Computed values

Formula; Symmetry; Case; Method; Remark; Result
the reaction Ni(EtCp)2* → Ni(cyclo[C(CHCH3)CHCHCHCH])(EtCp)* + H* on Al/Ni-terminated NiAl(110) precovered with 1.8 CH3CH(CH2)CH3 per nm²; -; 1.64 nm² cell; optB88-vdW//rev-vdW-DF2; "the same calculation in rev-vdW-DF2 missed its lab check on clean surfaces' barriers; any barrier to entering the layer is left out"; energy of the transition state relative to the gas-phase reactant -0.65 eV
fluorinated monoclinic HfO₂(1̄11) at a coverage of 18.3 F nm⁻²; -; one impact of a neutral 50 eV Xe atom, vertical incidence, aimed 0.1 Å from the highest Hf, line passing 0.54 Å from an F at z = +1.8 Å and 0.10 Å from an Hf at z = 0 (z up from the top), slab 0 K; r²SCAN; "not checked against measurements; a longer run might end differently; one trajectory, not a mean; too near zero to tell its sign"; lasting energy change (of the relaxed slab and whatever left it, at rest, over the untouched slab and the free projectile) 1.34 eV
defect complex of an oxygen vacancy and an added sulfur atom near the a-HfO₂/a-In₂O₃ heterointerface; -; distance from interface 1 into the amorphous In₂O₃: 0.6 Å; r²SCAN; "one site in one model; a lower state of another sort isn't counted; a lower structure may be missing; the passivant doesn't stay bonded at the defect; includes a wider rearrangement of the stack; not checked against measurements"; "binding energy (positive if bound) relative to a free S atom (Fermi level at the VBM of amorphous In2O3) 6.90 eV; binding energy (positive if bound) relative to a free S atom (Fermi level at mid-gap of amorphous In2O3) 4.65 eV"
wurtzite AlN; P63mc; Sc on Al's site next to a vacancy of Al, charge -2, spin 1/2, about C1 symmetry, nucleus: Sc with 5 N at 1.93 to 2.72 Å, part of the defect, 4.36 Å from the atom with the most spin; HSE06; -; net spin on the atom (in its Voronoi cell) 0.001 electrons
reaction Ge(OH)F₂-GeH₃ + H2O (Ge-Ge cleavage, aqueous, Ge cluster model); -; associative pathway in pure water, 3 extra explicit H2O; ωB97M-V/SMD//B3LYP-D4; "this method missed its lab check; ωB97M-V's barriers for Ge and SiGe are far above those from measured etch rates"; "Gibbs energy barrier at 25 °C (largest rise from the reactants or any minimum reached first) 179.9 kJ/mol; log10 of the Eyring rate per bond in s⁻¹ (25 °C, in pure water) -18.7"
clean hexagonal 4H-SiC(112̄0); -; "C atom (in C2H5O; bonded to 3 H and C) of reacted EtOH (split into C2H5O (on Si) and H (on C)), adsorbed at an areal density of 0.93/nm²"; r2SCAN ΔSCF on r2SCAN+rVV10 geometries; other products may be lower; "core-level C 1s binding energy (from the vacuum level of the adsorbate-free surface, calibrated to one measured line) 289.85 eV; core-level C 1s binding-energy shift (relative to the substrate's own line) 2.04 eV; initial-state part of the C 1s shift (relative to the substrate's own line) -0.07 eV; final-state (screening) part of the C 1s shift (relative to the substrate's own line) 2.11 eV"
amorphous indium gallium oxide with an atomic In:Ga ratio of 1:1; -; "In atom (bonded to 5 O; 3.66 Å from the defect) at interstitial H (charge +1; as a hydroxyl; nearest metals In at 2.5 Å, Ga at 2.5 Å, Ga at 2.7 Å, Ga at 3.1 Å and Ga at 3.1 Å)"; r²SCAN; "such values missed their lab check, which had only other elements; a learned potential made the glass; includes a lasting rearrangement of the glass"; "quadrupole coupling C_Q of ¹¹⁵In 87 MHz; field-gradient asymmetry η 0.61"
the gas-phase dissociation Mn(OH)(Me-amd)⁻ → Mn(OH)⁻ + Me-amd; -; Me-amd: N,N'-dimethylacetamidinato; ωB97M-V//ωB97X-D3(BJ); "not checked against measurements; spin-contaminated"; dissociation energy at 0 K 2.87 eV
Hf(NH2)CpCl adsorbed on Hf/N-terminated HfN(100); -; -; rev-vdW-DF2; -; "Hf-Cl bond length within the adsorbate 2.54 Å; Hf-N bond length within the adsorbate 2.23 Å"
amorphous Ga-Zn oxide (Ga:Zn = 1:2); -; "H atom (of a hydroxyl; nearest O at 0.973 and 2.35 Å; its O has Ga at 1.94 Å (which has 5 O), Ga at 2.03 Å (6 O), Zn at 2.10 Å (4 O)) at interstitial H (charge +1; as a hydroxyl; nearest metals Ga at 2.5 Å, Zn at 2.6 Å, Zn at 2.7 Å, Ga at 2.8 Å and Zn at 3.0 Å)"; r²SCAN; "such values missed their lab check, which had only other elements; a learned potential made the glass; includes a lasting rearrangement of the glass"; "quadrupole coupling C_Q of ²H 0.274 MHz; field-gradient asymmetry η 0.05"
monoclinic ZrO2; P21/c; C on O's site next to Sr on Zr's site, charge +1, spin 1/2, on the O site with 3 Zr at a mean 2.09 Å, about C1 symmetry, nucleus: Zr with 6 O at 2.00 to 2.30 Å and 1 C at 2.43 Å, 2.43 Å from the atom with the most spin; r2SCAN on HSE06 geometries; this charge is never the stable one; "quadrupole coupling eQVzz/h of ⁹¹Zr -50.0 MHz; net spin on the atom (in its Voronoi cell) 0.066 electrons"
beta-gallium oxide; -; complex formed by interstitial Li and an Al atom occupying a Ga lattice site (Liᵢ–Al_Ga), charge +1, on the Ga site with 6 O at 1.94 to 2.07 Å, atom: Li with 4 O at 1.76 to 2.26 Å and 4 Ga at 2.31 to 2.60 Å, part of the defect; HSE06 ΔSCF on r2SCAN geometries; such values missed their lab check, which had only other elements; core-level Li 1s binding-energy shift (relative to Li on Ga's site at charge -2) 2.24 eV
rutile GeO2; P42/mnm; Ag on Ge's site, charge -1, spin 1, about D2h symmetry, nucleus: Ge with 6 O at 1.82 to 1.92 Å, 3.46 Å from the atom with the most spin, mean of 4 alike; r2SCAN on HSE06 geometries; -; "quadrupole coupling eQVzz/h of ⁷³Ge 28.7 MHz; net spin on the atom (in its Voronoi cell) 0.002 electrons"
amorphous 5:1:6 indium-gallium-zinc oxide; -; "In atom (bonded to 6 O; 3.68 Å from the defect) at an O vacancy holding one H (charge -1; as H on metal; the missing O was bonded to 2 In and 1 Ga; nearest metals Ga at 1.6 Å, In at 1.7 Å, In at 2.4 Å, Zn at 3.3 Å and Zn at 3.7 Å)"; LAK on r2SCAN geometries; "such values missed their lab check, which had only other elements; a learned potential made the glass; it may ionize in a larger cell; metals trap two of the electrons, and in HSE06 such forms are almost never as stable as charge +1"; quadrupole coupling C_Q of ¹¹⁵In -204 MHz
Si₃Ge (space group P-4m2) in which O replaces 2.08% of the Si atoms (7.5×10²⁰ cm⁻³); -; chemically ordered alloy, supercell of neutral dopants, mm2 dopant site with 2 Si and 2 Ge nearest neighbors, lattice constants from undoped r2SCAN, SOC not included; r²SCAN; "not checked against measurements; one dopant per cell can't show mixed charge states"; number of free carriers per dopant in the host's bands 0.00
transition state of the gas-phase silylation MoH2Cp2 + Si2Cl6 → MoH(SiCl3)Cp2 + SiHCl3; -; on the singlet potential energy surface; ωB97X-D3(BJ); -; "magnitude of the imaginary frequency 171 cm-1; total Hirshfeld charge on the first reactant's atoms 0.63 e"